Crystal  Case  Method  Mean bond distance of the stretching bonds [Å]
α-cristobalite SiO2(101) with 4.9 single silanols per nm²  band of the antisymmetric Hf-Cl stretch of Cl bonded to Hf (mixed with the torsion of OH bonded to Si; one mode per cell) at the reacting site before the step O-HfCl3* + H → O-HfCl2* + HCl (earlier: HfCl4 binds at O-H and loses Cl as HCl), 1.6 nm² cell  rev-vdW-DF2  2.372